Q: What does HSE06 give for a neutral vacancy on the sulfur sublattice in triclinic Nb5S2 (space group P-1) (28-atom cell)?
A: The density of states within about 0.4 eV of the Fermi level is 0.515 states/eV per atom.

Task: estimate the PBEsol result for a slab cut parallel to the (111) plane of CmPd3 (about 7 Å thick, with Pb for the outermost Cm).
Answer: mean distance to the nearest neighbour 2.822 Å, height between the outermost atoms 4.687 Å and distance from a replaced site to the nearest atom of the rest of the film 2.877 Å

Q: What does PET-OMat-S (machine-learned potential) give for Pd substituting for Ta in KTaO3 (space group Pm-3m) (1 in 7)?
A: The substitution energy is 10.68 eV.

Q: What does PBEsol give for triclinic Ga2In6PNAs6 (space group P1)?
A: The calculated band gap is 0.00 eV.

Q: What does PBEsol give for tetragonal Au7InGe2 (100) (space group I4/mmm) (6.5 Å film)?
A: The calculated band gap is 0.00 eV.

Q: What does HSE06 give for tetragonal Ni3RuY4 (space group P4/mmm)?
A: The density of states within about 0.4 eV of the Fermi level is 0.453 states/eV per atom.

Q: What does r2SCAN give for a neutral vacancy on the oxygen sublattice (site 2 of 2) in rhombohedral SnHfCd2O6 (space group R3) (30-atom cell) (remark: doubtful: a label or description may not fit the structure that was computed)?
A: The calculated widest gap near the Fermi level is 1.614 eV and the calculated gap between filled and empty levels is 1.614 eV.

Task: estimate the r2SCAN result for a neutral vacancy on the chlorine sublattice in monoclinic LuH2O2Cl (space group P21/m) (24-atom cell, from the pure elements).
Answer: formation energy 4.71 eV

Q: What does HSE12s give for orthorhombic Al5Ga2N7 (space group Imm2)?
A: The calculated widest gap near the Fermi level is 4.491 eV and the calculated gap between filled and empty levels is 4.491 eV.

Q: What does r2SCAN give for tetragonal La2SrS2F4 (100) (space group I4/mmm) (4.0 Å film)?
A: The ionization potential is 5.78 eV.

Task: estimate the r2SCAN result for a neutral vacancy on the cobalt sublattice (5-fold site) in tetragonal Co3CuY2Ge4 (space group P-4m2) (30-atom cell, from the pure elements) (remark: doubtful).
Answer: formation energy 0.16 eV

Task: estimate the HSE06 result for tetragonal Sn2ZnY (100) (space group P4/nmm) (4.3 Å film).
Answer: calculated band gap 0.00 eV